DFT results

At the r²SCAN level, ScWRu2 (space group P4/mmm) shows an average Bader volume per Sc atom of 9.6 Å^3, an average Bader volume per W atom of 14.6 Å^3 and an average Bader volume per Ru atom of 18.7 Å^3.
At the r²SCAN level, MgCu₃Al₉ (space group C2/m) shows an average Bader volume per Mg atom of 7.0 Å^3, an average Bader volume per Cu atom of 19.2 Å^3 and an average Bader volume per Al atom of 15.1 Å^3.
At the r²SCAN+U level, Fr₂PuO₂Br₄ (space group P2₁/c) shows an average Bader volume per Fr atom of 44.2 Å^3, an average Bader volume per Pu atom of 16.5 Å^3, an average Bader volume per O atom of 18.0 Å^3 and an average Bader volume per Br atom of 42.8 Å^3.
According to r²SCAN, SrFeHf₂N₄ (space group Cmcm) has an average Bader volume per Sr atom of 15.8 Å^3, an average Bader volume per Fe atom of 9.2 Å^3, an average Bader volume per Hf atom of 11.0 Å^3 and an average Bader volume per N atom of 13.8 Å^3.